We ran PET-OMat-S (machine-learned potential) on Rh2PdZn3 (P4/mmm) (-0.5% biaxial strain in the (100) plane) and found that its E_strain is 0.428 meV/atom and its direction-averaged in-plane stress σ_ip (positive for tension) is -0.949 GPa. When ordered Ga0.25Al0.75N (R-3m) (+1.5% [1-100] uniaxial strain, lateral dimensions fixed) is calculated with PET-OMat-S (machine-learned potential), the E_strain is 3.245 meV/atom and the uniaxial stress (tension positive) is 7.830 GPa. We ran PET-MAD-S 1.6 (machine-learned potential) on PtNiNb (C2/c) (biaxially strained by +1.5% in the (001) plane) and found that its E_strain is 8.444 meV/atom and its direction-averaged in-plane stress σ_ip (positive for tension) is 6.121 GPa. When ordered BaS0.25Se0.75 (Cmmm) (biaxially strained by -1.2% in the (100) plane) is calculated with PBEsol, the E_strain is 2.463 meV/atom and the direction-averaged in-plane stress σ_ip (positive for tension) is -0.977 GPa. We ran r2SCAN+SOC on Pb2YSbO6 (C2/m) (+4.5% shear deformation between [001] and [010]) and found that its E_strain is 5.975 meV/atom and its shear stress is 2.974 GPa. We ran MACE-MPA-0 (machine-learned potential) on ScAlN2 (R-3m) (+1% biaxial strain in the (0001) plane) and found that its E_strain is 3.294 meV/atom and its direction-averaged in-plane stress σ_ip (positive for tension) is 5.181 GPa. When TaLuO4 (P2/c) (+2.4% [010] uniaxial strain) is calculated with r2SCAN, the E_strain is 1.330 meV/atom and the uniaxial stress (tension positive) is 1.107 GPa. We ran rigid-ion Morse (force field) on rock-salt ZnO (Fm-3m) (-0.5% uniaxial strain along [001]) and found that its E_strain is 0.188 meV/atom and its uniaxial stress (tension positive) is -1.343 GPa. We ran optB88-vdW on Si2GeSn (Fmm2) (+1.5% uniaxial strain along [001], other dimensions held) and found that its E_strain is 1.847 meV/atom and its uniaxial stress (tension positive) is 1.524 GPa. We ran r2SCAN on chalcopyrite MgSiN2 (+1.5% [110] uniaxial strain) and found that its E_strain is 1.462 meV/atom and its uniaxial stress (tension positive) is 3.019 GPa. When Al4N3P (P-43m) (biaxially strained by +0.75% in the (001) plane) is calculated with MS0, the E_strain is 0.938 meV/atom and the direction-averaged in-plane stress σ_ip (positive for tension) is 1.787 GPa. We ran r2SCAN on ordered Cs0.25K0.75H (I4/mmm) (biaxially strained by +1.6% in the (001) plane) and found that its E_strain is 1.218 meV/atom and its direction-averaged in-plane stress σ_ip (positive for tension) is 0.458 GPa. When hexagonal ZnTe (P63mc) (+3.38% shear deformation between [1-100] and [11-20]) is calculated with PET-OMat-S (machine-learned potential), the E_strain is 2.020 meV/atom and the shear stress is 0.672 GPa. We ran r2SCAN on RbAg2RhF6 (R-3) (+1.6% biaxial strain in the (11-20) plane, other dimensions held) and found that its E_strain is 2.190 meV/atom and its direction-averaged in-plane stress σ_ip (positive for tension) is 1.279 GPa. When Pd2Pt (Cmcm) (-4.5% [001] uniaxial strain, lateral dimensions fixed) is calculated with EAM (force field), the E_strain is 31.62 meV/atom and the uniaxial stress (tension positive) is -15.93 GPa. We ran PET-OMat-S (machine-learned potential) on Y8Si5C (I-4) (biaxially strained by +1.2% in the (001) plane) and found that its E_strain is 3.369 meV/atom and its direction-averaged in-plane stress σ_ip (positive for tension) is 1.887 GPa.